DFT results

A slab model of the (0001) surface of Co2Fe2Ge (~12 Å thick, indexed on the ordered crystal's axes) was studied in HSE06, where its density of states within about 0.2 eV of the Fermi level equals 0.393 states/eV per atom, its spin polarisation near the Fermi level equals -41.88 % and its largest spin moment on one atom equals 3.305 μB.
AlGa3N2As2 [Cm] was studied in LDA, where its density of states within about 0.2 eV of the Fermi level equals 0.126 states/eV per atom.
the Ag2MgTeSe4 (110) surface [Imma] (thickness t = 11.1 Å) was studied in HSE06, where its density of states within about 0.2 eV of the Fermi level equals 0.277 states/eV per atom.
ZnSc3Mg [Cmcm] was studied in HSE06, where its density of states within about 0.2 eV of the Fermi level equals 0.647 states/eV per atom.